{"compound": "Sn2ZrS2Se4", "space_group": "P3m1", "system": "+1.2% [0001] uniaxial strain", "method": "rVV10", "strain-induced change in total energy [meV/atom]": 0.355, "uniaxial tensile stress (negative in compression) [GPa]": 0.363}
{"compound": "Ga3In3SSe5", "space_group": "Cm", "system": "(001) in-plane biaxial strain of +1.5%", "method": "r²SCAN+D3(BJ)", "strain-induced change in total energy [meV/atom]": 2.076, "mean in-plane normal stress in the tension-positive convention [GPa]": 0.806}
{"compound": "half-Heusler RuNbSb", "system": "(001) in-plane biaxial strain of -3.6%", "method": "PBEsol", "strain-induced change in total energy [meV/atom]": 46.95, "mean in-plane normal stress in the tension-positive convention [GPa]": -11.01}
{"compound": "Zn3CdSe3Te", "space_group": "P3m1", "system": "+0.75% [11-20] uniaxial strain", "method": "PBEsol", "strain-induced change in total energy [meV/atom]": 0.189, "uniaxial tensile stress (negative in compression) [GPa]": 0.374}
{"compound": "Cd8S6SeTe", "space_group": "R3m", "system": "-1% [0001] uniaxial strain", "method": "PET-OMAD-S (machine-learned potential)", "strain-induced change in total energy [meV/atom]": 0.510, "uniaxial tensile stress (negative in compression) [GPa]": -0.628}
{"compound": "Sn2BaO3", "space_group": "C2/c", "system": "under +0.75% shear between [001] and [010]", "method": "vdW-DF2", "strain-induced change in total energy [meV/atom]": 0.067, "shear stress [GPa]": 0.120}
{"compound": "vulcanite CuTe", "space_group": "Pmmn", "system": "+1.5% biaxial strain in the (001) plane", "method": "r²SCAN+D3(BJ)", "strain-induced change in total energy [meV/atom]": 2.762, "mean in-plane normal stress in the tension-positive convention [GPa]": 1.212}
{"compound": "Si2CN4", "space_group": "Aea2", "system": "-1.2% [100] uniaxial strain", "method": "r²SCAN", "strain-induced change in total energy [meV/atom]": 0.861, "uniaxial tensile stress (negative in compression) [GPa]": -1.738}